DFT results

| Formula | System | Method | Remark | Barrier for the same area of wall without the defect [eV] |
|---|---|---|---|---|
| substitutional Al on the Hf site with a paired O vacancy at the 180° domain boundary on the (010) plane in polar Pca2₁ HfO₂ | with the tetragonal pattern reversed and the polar layers in register, which is locally Pbca, charge +1, defect at (0, 0, 0) and (0.25, -0.25, -0.25) of the non-polar parent's cell, 3-fold O site, one defect per 53 Å² of wall, wall moving with oxygen staying in its cation tetrahedron | LDA on r2SCAN+rVV10 geometries | not checked against measurements | 1.975 |
| substitutional La on the Hf site with a paired O vacancy at the 180° domain boundary on the (010) plane in polar Pca2₁ HfO₂ | Pbca-type wall reversing the tetragonal pattern but keeping polar-layer registry, q = +1 complex involving a 3-coordinate O site, at (0, 0, 0) and (0.25, -0.25, 0.25) in the paraelectric parent cell, one per 53 Å² of wall, switching path with O going through the cation plane | r2SCAN+rVV10 | not checked against measurements | 0.826 |
| vacancy of oxygen at the 180-degree domain wall on (110) in polar orthorhombic (Pca21) Hf₀.₅Zr₀.₅O₂ | with the tetragonal pattern reversed and the polar layers in register, cations ordered in planes that alternate along c, charge +2, defect at (0.25, 0.25, 0.25) of the non-polar parent's cell, 4-fold O site, one defect per 74 Å² of wall, wall moving with oxygen crossing the cation plane | LDA on r2SCAN+rVV10 geometries | not checked against measurements; depends on the cell's width | 0.257 |
| a proton bound to O at the 180° domain wall on (010) in polar orthorhombic (Pca21) HfO2 | with the tetragonal pattern reversed and the polar layers in register, which is locally Pbca, charge +1, defect at (0.25, 0.25, 0.25) of the non-polar parent's cell, 4-fold O site, one defect per 53 Å² of wall, wall moving with oxygen staying in its cation tetrahedron | r2SCAN+rVV10 | not checked against measurements | 2.124 |
| substitutional Y on the Hf site with a paired O vacancy at the 180° domain boundary on the (010) plane in polar Pca2₁ HfO₂ | tetragonal mode preserved across the wall, polar layers in registry, charge state +1, defect pair at (0, 0, 0) and (-0.25, -0.25, -0.25) in the nonpolar parent cell, 3-fold coordinated O site, one pair per 53 Å² of wall, wall motion with O remaining inside its cation tetrahedron | r2SCAN on r2SCAN+rVV10 geometries | not checked against measurements | 0.282 |
| (Y_Al, O_N) defect pair at the 180° domain wall parallel to (101̄0) in hexagonal wurtzite AlN | zigzag inversion domain wall IDB*, charge +1, defect on sites (0.333, 0.667, 0) and (0.333, 0.667, -0.5) of the non-polar prototype cell, one defect in every 93 Å² of wall plane, wall held planar throughout its motion | HSE06 on r2SCAN+rVV10 geometries | not checked against measurements | 3.071 |
| substitutional N_O defect at the (010) 180° domain wall of Pca2_1 Hf₀.₅Zr₀.₅O₂ | with the tetragonal pattern reversed and the polar layers in register, which is locally Pbca, cations ordered in planes that alternate along c, at +1% biaxial strain across the polar axis, charge -1, defect at (0.25, 0.25, 0.25) of the non-polar parent's cell, 4-fold O site, one defect per 53 Å² of wall, wall moving with oxygen crossing the cation plane | r2SCAN+rVV10 | not checked against measurements | 0.780 |
| substitutional Al on the Zr site with a paired O vacancy at the 180° domain boundary on the (010) plane in polar Pca2₁ ZrO₂ | Pbca-type wall reversing the tetragonal pattern but keeping polar-layer registry, q = +1 complex involving a 3-coordinate O site, at (0, 0, 0) and (-0.25, -0.25, 0.25) in the paraelectric parent cell, one per 54 Å² of wall, switching path with O going through the cation plane | HSE06 on r2SCAN+rVV10 geometries | not checked against measurements | 0.768 |
| substitutional La on the Hf site with a paired O vacancy at the 180° domain boundary on the (010) plane in polar Pca2₁ Hf₀.₅Zr₀.₅O₂ | tetragonal distortion in antiphase across a Pbca-like boundary, polar layers not offset, cation planes alternating along the c axis, net charge +1, pair at nonpolar parent coordinates (0, 0, 0) and (-0.25, -0.25, -0.25), O site of coordination number 3, 53 Å² of boundary per pair, boundary motion with O traversing the cation plane | HSE06 on r2SCAN+rVV10 geometries | not checked against measurements | 0.849 |
| a proton bound to O at the 180° domain wall on (100) in polar orthorhombic (Pca21) ZrO2 | with the tetragonal pattern reversed and the polar layers in register, charge +1, defect at (0.25, 0.75, 0.25) of the non-polar parent's cell, 3-fold O site, one defect per 51 Å² of wall, wall moving with oxygen crossing the cation plane | PBEsol on r2SCAN+rVV10 geometries | not checked against measurements | 0.086 |
| H substituting for N at the 180° domain wall on (112̄0) in wurtzite AlN | armchair 180° wall, charge state +2, A = 107 Å² per defect, wall moved as a whole and held flat | r2SCAN+rVV10 | not checked against measurements | 2.042 |
| N in place of O at the 180° domain wall on (100) in polar orthorhombic (Pca21) HfO2 | with the tetragonal pattern kept and the polar layers in register, charge -1, defect at (0.25, 0.25, 0.25) of the non-polar parent's cell, 4-fold O site, one defect per 51 Å² of wall, wall moving with oxygen staying in its cation tetrahedron | LDA on r2SCAN+rVV10 geometries | not checked against measurements; depends on the cell's width | 0.316 |